Simulation summary

One impact of a neutral 8 eV He atom on pristine tungsten (100) surface (incident along the normal, on a line that passes 1.18 Å from W at the top and 1.79 Å from W at the top, slab at 0 K) was studied in r²SCAN molecular dynamics (remark: not checked against measurements; one trajectory, not a mean), where its outgoing kinetic energy of the scattered helium projectile equals 7.37 eV, its final-to-initial energy ratio of scattered He equals 92.2 %, its θ$_f$ (scattered He, from normal) equals 17 deg and its angle between the incoming and outgoing velocity vectors of the reflected helium equals 163 deg.